Simulation summary

With HSE06+D3, we obtain for cadmoselite (cadmium(II) selenide) a calculated minimum direct band gap of 1.64 eV, a calculated E_gap with SO coupling of 1.51 eV, a volumetric mass density of 5.73 g/cm³ and an energy relative to the most stable decomposition products of -346 meV atom⁻¹. As measured, it has a band gap of 1.74 eV (hexagonal), a band gap of 1.73 eV (bulk) and a density of 5.655 g/cm³ (hexagonal, single crystal, 298 K).
With r²SCAN, we obtain for MgCu2-type BaPt₂ a volumetric mass density of 13.74 g/cm³, an energy relative to the most stable decomposition products of -44 meV atom⁻¹, an E_coh per atom of 5.31 eV per atom and a density of states at the Fermi level of 0.46 per eV per atom.
With the study of doping limits (r2SCAN+rVV10, against HSE06's band edges), we obtain for Bi3InS6 (R3m) an n-type pinning energy below the CBM of 0.01 eV and a p-type doping limit relative to the valence band maximum of 0.82 eV.
Calculations on the (213̄1) facet of LiCa₃RuO₆ (R3̄c, rhombohedral) with r²SCAN (remark: may be polar) yield a surface energy σ of 1.33 J/m2.
With r2SCAN+rVV10, we obtain for a neutral vacancy on the indium sublattice in In₄Se₃S₂ (C2/m, monoclinic) a M_tot(with vacancy) − M_tot(pristine) of 1 μB.
Calculations on olivine-type Mg₂GeS₄ with DD-RSH-CAM with spin-orbit coupling yield a calculated band gap of 4.26 eV.
With HSE, we obtain for Ba₂F₅ (Ibam, orthorhombic) a calculated band gap of 0.00 eV.
With r²SCAN, we obtain for the (111) facet of ScRh₃ (Pm3̄m, cubic) a vacuum work function of 4.27 eV.